Within hybrid DFT (HSE06), triclinic HgMg2SeTe2 (P1, #1) is found to have a volume of 31.7 Å³/atom.
rhombohedral PbCd6Te7 (R3m, #160) was studied in DFT (r2SCAN), where its mean electron effective mass equals 0.16 m_e.
tetragonal ordered In0.5Al0.5Bi (P-4m2, #115) was studied in HISS+SOC, where its volume equals 34.7 Å³/atom.
rhombohedral Lu4S (R-3m, #166) (in the Sc4S lattice) was studied in MACE-MPA-0 (machine-learned potential) (remark: without LO-TO splitting), where its highest zone-center phonon frequency equals 336 cm-1.
orthorhombic ordered Mg0.25Zn0.75O (Cmmm, #65) (ε_[100] = -0.8%, uniaxial) was studied in DFT-PBEsol, where its lowest optical phonon at the zone centre (negative if imaginary) equals 137.7 cm⁻¹, its mean lattice thermal conductivity at 300 K equals 9.226 W/(m K) and its mean lattice thermal conductivity at 300 K with a single isotope of each element equals 9.326 W/(m K).
monoclinic SnZnS2 (C2/m, #12) was studied in DFT (r2SCAN) (remark: without LO-TO splitting), where its highest zone-center phonon frequency equals 266 cm-1.
rhombohedral ordered BeZnSe1.5Te0.5 (R3m, #160) was studied in hybrid DFT (HSE06), where its calculated smallest direct gap equals 1.898 eV and its hole mass (harmonic mean over directions) equals 0.314 m_e.
orthorhombic ordered Sn0.5Ge0.5 (Imm2, #44) (sheared by +1.12% between the [010] and [100] axes) was studied in PET-MAD-S 1.6+D3(BJ) (machine-learned potential), where its lowest optical phonon at the zone centre (negative if imaginary) equals 46.44 cm⁻¹.